DFT results

Crystal, Symmetry, Method, Result
Ru7Ta, "P-6m2, hexagonal", DFT (PBEsol), "C33 626.8 GPa; C44 91.18 GPa; ν_VRH 0.310; v_L (polycrystal) 6.138 km s⁻¹; speed of sound (shear waves, polycrystal) 3.221 km s⁻¹; θ_D from elastic constants 446.6 K"
AlHf2N MAX phase, "P63/mmc, hexagonal", DFT (PBEsol), "C33 273.8 GPa; C44 130.0 GPa; ν_VRH 0.216; v_L (polycrystal) 5.441 km s⁻¹; speed of sound (shear waves, polycrystal) 3.276 km s⁻¹; θ_D from elastic constants 433.3 K"
GeSeSnTe, "R-3m, rhombohedral", DFT (PBEsol), "C33 84.91 GPa; C44 58.37 GPa; ν_VRH 0.226; v_L (polycrystal) 4.076 km s⁻¹; speed of sound (shear waves, polycrystal) 2.427 km s⁻¹; θ_D from elastic constants 270.0 K"
BiGaO3, "R3c, rhombohedral", DFT (r2SCAN), "C33 190.0 GPa; C44 43.93 GPa; ν_VRH 0.330; v_L (polycrystal) 4.561 km s⁻¹; speed of sound (shear waves, polycrystal) 2.299 km s⁻¹; θ_D from elastic constants 333.8 K"
AsPbTe2Zr2, "P-4m2, tetragonal", rVV10, "C33 140.8 GPa; C44 33.16 GPa; ν_VRH 0.311; v_L (polycrystal) 3.954 km s⁻¹; speed of sound (shear waves, polycrystal) 2.071 km s⁻¹; θ_D from elastic constants 235.7 K"
O2SnV, "R-3m, rhombohedral", DFT (PBEsol), C33 263.0 GPa; C44 23.86 GPa; maximum spin magnetic moment on a single atom 1.529 Bohr magnetons
BiLu2O6Sc, "R3, rhombohedral", DFT (PBEsol), "C33 176.0 GPa; C44 64.39 GPa; ν_VRH 0.324; v_L (polycrystal) 5.209 km s⁻¹; speed of sound (shear waves, polycrystal) 2.659 km s⁻¹; θ_D from elastic constants 371.5 K"
Bi2In4SbSe, "I-42m, tetragonal", DFT (PBEsol), C33 44.41 GPa; C44 12.05 GPa; maximum zone-centre phonon frequency ω_max of the modelled cell 153.9 cm-1; alloy formation enthalpy from the I-42m parent compounds In4Sb3Se and In4Bi3Se 6.240 meV atom⁻¹; ν_VRH 0.377; v_L (polycrystal) 2.827 km s⁻¹
H6PdPt, "R-3, rhombohedral", hybrid DFT (HSE06), "C33 64.44 GPa; C44 17.84 GPa; ν_VRH 0.221; v_L (polycrystal) 2.661 km s⁻¹; speed of sound (shear waves, polycrystal) 1.593 km s⁻¹; θ_D from elastic constants 255.1 K"
Pt2SrZn3, "P6/mmm, hexagonal", DFT (PBEsol), "C33 228.0 GPa; C44 47.57 GPa; ν_VRH 0.313; v_L (polycrystal) 4.035 km s⁻¹; speed of sound (shear waves, polycrystal) 2.106 km s⁻¹; θ_D from elastic constants 267.9 K"
magnesium boronitride, "P4/mmm, tetragonal", optB88-vdW, "C33 260.6 GPa; C44 28.09 GPa; ν_VRH 0.286; v_L (polycrystal) 8.249 km s⁻¹; speed of sound (shear waves, polycrystal) 4.514 km s⁻¹; θ_D from elastic constants 673.9 K"
ZrAuAl, P63/mmc, DFT (PBEsol), "C33 124.1 GPa; C44 54.06 GPa; ν_VRH 0.332; v_L (polycrystal) 4.518 km s⁻¹; speed of sound (shear waves, polycrystal) 2.265 km s⁻¹; θ_D from elastic constants 289.2 K"
BeCl4Cu2, "I-42m, tetragonal", DFT (PBEsol), "C33 52.31 GPa; C44 21.23 GPa; ν_VRH 0.319; v_L (polycrystal) 3.892 km s⁻¹; speed of sound (shear waves, polycrystal) 2.005 km s⁻¹; θ_D from elastic constants 248.8 K"
Sc3Ni2Hg, P4/mmm, hybrid DFT (HSE06), "C33 151.7 GPa; C44 49.97 GPa; ν_VRH 0.303; v_L (polycrystal) 4.737 km s⁻¹; speed of sound (shear waves, polycrystal) 2.517 km s⁻¹; θ_D from elastic constants 321.7 K"
AsRbZn, "P-6m2, hexagonal", DFT (LDA), "C33 66.01 GPa; C44 20.84 GPa; ν_VRH 0.230; v_L (polycrystal) 4.161 km s⁻¹; speed of sound (shear waves, polycrystal) 2.463 km s⁻¹; θ_D from elastic constants 271.4 K"
Ag2PbTe4Zn, "I-4, tetragonal", DFT (PBEsol), "C33 55.02 GPa; C44 18.10 GPa; ν_VRH 0.368; v_L (polycrystal) 3.094 km s⁻¹; speed of sound (shear waves, polycrystal) 1.415 km s⁻¹; θ_D from elastic constants 149.7 K"
BaCa2LaPt, "P4/mmm, tetragonal", DFT (PBEsol), "C33 87.69 GPa; C44 15.34 GPa; Drude ħω_p (rms average over x, y and z) 2.599 eV; ω_p (basal plane) 2.497 eV; Drude plasma energy ħω_p along the c axis 2.794 eV; direction-averaged ρλ 26.82 10⁻¹⁶ Ω m²"
Al3PO7, R3m, DFT (PBEsol), "C33 324.7 GPa; C44 88.81 GPa; ν_VRH 0.287; v_L (polycrystal) 9.439 km s⁻¹; speed of sound (shear waves, polycrystal) 5.156 km s⁻¹; θ_D from elastic constants 789.4 K"
HfN2Nb, "P-3m1, trigonal", DFT (PBEsol), "C33 580.0 GPa; C44 145.5 GPa; ν_VRH 0.264; v_L (polycrystal) 6.857 km s⁻¹; speed of sound (shear waves, polycrystal) 3.882 km s⁻¹; θ_D from elastic constants 579.6 K"
AsBa4BiO, "I4mm, tetragonal", DFT (PBEsol), "C33 63.16 GPa; C44 15.58 GPa; maximum zone-centre phonon frequency ω_max of the modelled cell 277.0 cm-1; ν_VRH 0.283; v_L (polycrystal) 3.222 km s⁻¹; speed of sound (shear waves, polycrystal) 1.774 km s⁻¹"
BaCa8P6, "R-3, rhombohedral", DFT (r2SCAN), "C33 47.38 GPa; C44 33.98 GPa; maximum zone-centre phonon frequency ω_max of the modelled cell 286.9 cm-1; ν_VRH 0.276; v_L (polycrystal) 5.380 km s⁻¹; speed of sound (shear waves, polycrystal) 2.995 km s⁻¹"
ILiO6Ti2, "R3, rhombohedral", DFT (PBEsol), "C33 156.9 GPa; C44 80.20 GPa; ν_VRH 0.321; v_L (polycrystal) 6.325 km s⁻¹; speed of sound (shear waves, polycrystal) 3.248 km s⁻¹; θ_D from elastic constants 485.4 K"
HfNi6Ge, P-6m2, DFT (PBEsol), "C33 347.3 GPa; C44 49.56 GPa; ν_VRH 0.351; v_L (polycrystal) 5.265 km s⁻¹; speed of sound (shear waves, polycrystal) 2.525 km s⁻¹; θ_D from elastic constants 371.9 K"
AlCa3Mg2, "P4/mmm, tetragonal", DFT (PBEsol), "C33 34.37 GPa; C44 35.05 GPa; Drude ħω_p (rms average over x, y and z) 4.668 eV; ω_p (basal plane) 4.739 eV; Drude plasma energy ħω_p along the c axis 4.524 eV; direction-averaged ρλ 14.39 10⁻¹⁶ Ω m²"
GaLaPd2, "P63/mmc, hexagonal", DFT (PBEsol), "C33 119.5 GPa; C44 29.92 GPa; ν_VRH 0.343; v_L (polycrystal) 4.040 km s⁻¹; speed of sound (shear waves, polycrystal) 1.976 km s⁻¹; θ_D from elastic constants 243.8 K"
AlCaMgSi2, "I-4m2, tetragonal", DFT (PBEsol), "C33 105.6 GPa; C44 14.77 GPa; Drude ħω_p (rms average over x, y and z) 5.103 eV; ω_p (basal plane) 4.072 eV; Drude plasma energy ħω_p along the c axis 6.706 eV; direction-averaged ρλ 14.22 10⁻¹⁶ Ω m²"
CdIn2MgPt2, "P-4m2, tetragonal", DFT (PBEsol), "C33 132.9 GPa; C44 20.44 GPa; ν_VRH 0.392; v_L (polycrystal) 3.588 km s⁻¹; speed of sound (shear waves, polycrystal) 1.512 km s⁻¹; θ_D from elastic constants 184.4 K"
Ba3O4Zn, "R-3c, rhombohedral", DFT (PBEsol), "C33 105.0 GPa; C44 32.36 GPa; ν_VRH 0.311; v_L (polycrystal) 4.475 km s⁻¹; speed of sound (shear waves, polycrystal) 2.345 km s⁻¹; θ_D from elastic constants 297.6 K"
CuNiSi4, "R-3m, rhombohedral", DFT (PBEsol), "C33 161.3 GPa; C44 17.16 GPa; ν_VRH 0.420; v_L (polycrystal) 5.992 km s⁻¹; speed of sound (shear waves, polycrystal) 2.221 km s⁻¹; θ_D from elastic constants 312.8 K"
ScIr2Ga2, I4/mmm, DFT (r2SCAN), "C33 238.0 GPa; C44 24.01 GPa; ν_VRH 0.385; v_L (polycrystal) 4.343 km s⁻¹; speed of sound (shear waves, polycrystal) 1.881 km s⁻¹; θ_D from elastic constants 246.4 K"
Ni8Al3C, P422, DFT (PBEsol), "C33 168.5 GPa; C44 23.91 GPa; ν_VRH 0.398; v_L (polycrystal) 5.400 km s⁻¹; speed of sound (shear waves, polycrystal) 2.221 km s⁻¹; θ_D from elastic constants 335.7 K"
GeSiW, "P4/mmm, tetragonal", DFT (PBEsol), "C33 463.0 GPa; C44 181.6 GPa; Drude ħω_p (rms average over x, y and z) 2.868 eV; ω_p (basal plane) 2.593 eV; Drude plasma energy ħω_p along the c axis 3.350 eV; direction-averaged ρλ 38.44 10⁻¹⁶ Ω m²"